DFT results

- Rh2Ga5 (P-1), neutral Rh vacancy, 28-atom cell, Ga-rich: PET-MAD-S 1.6 (machine-learned potential) formation enthalpy 0.34 eV
- Ti<sub>4</sub>Ru<sub>5</sub>Ge (P4/mmm, #123): r2SCAN volume 14.2 Å3/atom
- Hf<sub>2</sub>NbMn<sub>3</sub> (P4/mmm, #123): rVV10 density of states N(E) averaged over approximately E<sub>F</sub> ± 0.4 eV 0.960 states/eV per atom, spin polarisation near the Fermi level -32.78 %, max. atomic spin moment m<sub>s</sub> 1.376 μ_B
- SnZn<sub>2</sub>HgS<sub>4</sub> (P-42m, #111): rev-vdW-DF2 volume 24.4 Å3/atom
- Cs<sub>2</sub>BaSrTe<sub>2</sub>F<sub>2</sub> (P4mm, #99): SevenNet-0 (machine-learned potential) maximum zone-centre vibrational frequency of the computational cell 197.9 cm⁻¹
- In<sub>5</sub>Al<sub>2</sub>N<sub>2</sub>P<sub>5</sub> (Imm2, #44), neutral P<sub>N</sub> defect (next to 2 Al and 2 In), 28-atom supercell, referenced to the pure elements: PBEsol formation enthalpy -0.50 eV
- WMoO<sub>6</sub> (Pm, #6), N<sub>O</sub> defect (site 1 of 6), 1 in every 24 substituted: r2SCAN+rVV10 (remark: doubtful) net spin magnetization integrated over the cell 0.997 μ_B, max. atomic spin moment m<sub>s</sub> 0.581 μ_B
- Au<sub>5</sub>Cu<sub>3</sub>Sn<sub>8</sub> (P-3m1, #164), Bi<sub>Sn</sub> defect (site 4 of 4), 1 in every 24 substituted: PBEsol substitutional energy 0.39 eV